Relaxed structures from a DFT study of the gas-phase protolysis NbH3Cl2 + H2 → NbH4Cl + HCl

They can include metastable forms and fragments. Learned potentials proposed many of the starting structures.

The products' complex (2 Cl, 5 H and 1 Nb atoms, singlet), relaxed in ωB97X-D3(BJ):
8
pbc="F F F"
Nb -0.309 -0.233 0.293
Cl -1.934 1.167 1.03
Cl 1.545 1.41 -0.514
H 1.106 -0.388 1.311
H -1.05 -1.659 -0.303
H -0.262 -1.613 1.306
H -0.235 -0.448 -1.441
H 1.139 1.766 -1.683
